Simulation summary

compound; case; method; remark; result
amorphous In-Ga oxide (In:Ga = 1:5); O atom (bonded to 3 Ga at 1.85 to 2.06 Å), defect-free, quenched sample 6; LAK on r²SCAN geometries; "such values missed their lab check; a learned potential made the glass"; ¹⁷O quadrupole coupling C_Q (eQV_zz/h) 4.75 MHz
cubic gallium phosphide; Mg–N complex (Mg_Ga–N_P), charge -1, C3v symmetry, local vibrational mode: the 2nd highest of 3, mainly a stretch of Mg-N; r²SCAN; -; "harmonic ¹⁴N → ¹⁵N isotope shift for the defect N atom -13.6 1/cm; harmonic wavenumber shift Δν̃ of the ²⁶Mg-labelled defect relative to the ²⁴Mg defect -2.6 1/cm"
V_O + 2H defect close to the orthorhombic Hf0.5Zr0.5O2(100)/amorphous Al2O3 interface; 0.7 Å into the amorphous Al2O3 from interface 1; r²SCAN; "one site in one model; a lower structure may be missing; not checked against measurements"; binding energy (positive if bound) relative to 2 separate atoms of interstitial H 5.4 Å into the amorphous Al2O3 (Fermi level at mid-gap of orthorhombic Hf0.5Zr0.5O2) -0.36 eV
romarchite (tin monoxide); O vacancy, net spin 1 μB at charge +1 and 0 μB at charge 0; HSE06 + one-dimensional multiphonon theory; "one charge is never the lowest (negative U); such values missed their lab check badly, and real capture can be far faster"; "direct non-radiative multiphonon capture cross-section for holes at 300 K, defect initially in charge state 0 1.4e-16 cm²; direct non-radiative multiphonon capture cross-section for holes at 150 K, defect initially in charge state 0 1.2e-16 cm²; direct non-radiative multiphonon capture cross-section for holes at 450 K, defect initially in charge state 0 1.3e-16 cm²; hole trapping coefficient at 300 K via direct multiphonon emission, trap charge state 0 prior to capture 9.3e-10 cm³/s; Ea(σp) near 300 K, q = 0 before capture 0.00 eV"
monoanion [As(C4H3O6)(OH)]⁻ in water solution; "trigonal pyramidal, singlet, ligand bound by 1 alcohol O and 1 carboxyl O, protonated at alcohol O; ligand, in any protonation state: L-tartrate"; ωB97M-V/SMD//B3LYP-D4 with 12 explicit outer waters; -; intrinsic atomic orbital charge summed over the explicit outer waters -0.42 e
CoCl on Si-terminated CoSi2(111) with 5.4 Co atoms per nm² preadsorbed; 1.12 nm² cell; rev-vdW-DF2; this method missed its lab check on clean surfaces; "E_f [reference phases: Co(s), HCl(g), H2(g)] -1.15 eV; weakening of adsorption relative to the clean surface (positive if weaker) 0.02 eV"
clean NiSi(010) (Pnma setting, b the shortest axis); Co atom (bonded to 3 C, and to 2 Si and 2 Ni of the surface) of intact adsorbed CoCp(CO)2, coverage 0.89 per nm²; RPBE ΔSCF on r²SCAN+rVV10 geometries; "not checked against measurements; the thin slab distorts; the surface is metastable, as it has a lower form; partly dissociated, with a bond stretched by over 18%; less sure for a transition metal in a compound"; core-level Co 2p3/2 binding-energy shift (relative to Co bonded to 7 C in gaseous CoCp(CO)2, after adding the adsorbate-free surface's work function) -2.78 eV
product complex for the gas-phase ligand-exchange reaction BCl2CH2CH3 + Zn(C2H5)2 → BCl(CH2CH3)2 + Zn(C2H5)Cl; singlet; ωB97M-V//ωB97X-D3(BJ); not checked against measurements; ΔH(298 K) relative to separated reactants -130.8 kJ/mol
Se_N-doped cubic BN (F-43m) at 6.25% N-site occupancy (5.3×10^21 cm^-3); periodic array of neutral dopants, at the undoped r2SCAN lattice, no spin-orbit coupling; HSE06 on r²SCAN geometries; this method missed its lab check; "electron optical effective mass 0.449 m_e; Drude plasma frequency 4.04 eV"
reactant complex of the gas-phase protolysis Ti(NH2)CpCl2 + NH3 → Ti(NH2)2CpCl + HCl; singlet; ωB97M-V//ωB97X-D3(BJ); not checked against measurements; ΔH(298 K) relative to separated reactants -22.4 kJ/mol
pristine RuAl(110); ordered monolayer of the amine C6H7N (R-NH2 → RNH2*, R = phenyl); optB88-vdW on rev-vdW-DF2 geometries; "this kind of calculation missed its lab check; r2SCAN+rVV10's magnetism here may be an artefact; at one density or more, a ring has leant over, and binds through its carbons"; packing density with the lower energy per molecule (3.19 vs. 3.99) 3.19 molecules/nm²
SiH3N(CH3)2* dissociating to SiH2N(CH3)2* + H* on Co/Si-terminated CoSi(100) at 0.6 iPr-dad/nm²; 1.56 nm² cell, iPr-dad: 1,4-diisopropyl-1,4-diazabutadiene; harmonic transition-state theory on rev-vdW-DF2; "this method missed its lab check on clean surfaces' barriers; may be too fast, as any rise to the separated fragments isn't counted"; log10 of the reactive sticking coefficient at 300 °C, neglecting site blocking by the layer 0.0
α-cristobalite SiO2(101) with 4.9 single silanols per nm²; "band of the bend of OH bonded to Si (mixed with the Si-O stretch of OH bonded to Si; motion of the slab's own bonds; the lower in wavenumber of 2 such; one mode per cell) at the reacting site before the step O-SiMe3* + ZrCl4 → O-ZrCl3* + SiMe3Cl (earlier: SiMe3(NMe2) binds at O-H and loses NMe2 as HNMe2), 1.6 nm² cell"; r²SCAN+rVV10; such values missed their lab check in r2SCAN+rVV10; harmonic frequency 885 1/cm
interstitial N at the coincidence interface of Si-terminated CoSi2(111) with bcc Ta(110); one solute atom per 1.22 nm², matched at 5:8 surface cells, rotated by 24.7°, Ta strained by 0.5% and -1.5%; r²SCAN; "this method missed its lab check; an idealized interface, with no sites tried inside the Ta; the conductor would break within itself first"; "effect of solute on work of separation, per solute atom, Rice-Wang (positive = cohesion-enhancing, negative = embrittling), CoSi2-side fracture surface carrying the solute 2.05 eV; ΔW_sep (solute on the CoSi2 fracture surface) 0.27 J/m²"
amorphous In-Zn oxide (In:Zn = 1:2); "O atom (bonded to 1 In and 3 Zn; 3.50 Å from the defect) at an O vacancy holding one H (charge -1; as H on metal; the missing O was bonded to 4 Zn; nearest metals Zn at 1.6 Å, Zn at 1.6 Å, Zn at 1.8 Å, Zn at 2.1 Å and Zn at 3.3 Å)"; HSE06 on r²SCAN geometries; "such values missed their lab check; a learned potential made the glass; it may ionize in a larger cell; metals trap two of the electrons, and in HSE06 such forms are almost never as stable as charge +1"; ¹⁷O quadrupole coupling C_Q (eQV_zz/h) 1.54 MHz
gas-phase ligand exchange NiCl2 + Si(CH3)3(N(CH3)2) → Ni(N(CH3)2)Cl + SiCl(CH3)3; -; transition-state theory with Eckart tunneling on PW6B95-D3(BJ)//ωB97X-D3(BJ); "not checked against measurements; the pair may be trapped as a complex"; "log₁₀[k∞(100 °C)/(cm³ molec⁻¹ s⁻¹)] -18.5; log₁₀[k∞(200 °C)/(cm³ molec⁻¹ s⁻¹)] -17.8; log₁₀[k∞(300 °C)/(cm³ molec⁻¹ s⁻¹)] -17.3; log₁₀[k∞(400 °C)/(cm³ molec⁻¹ s⁻¹)] -16.9"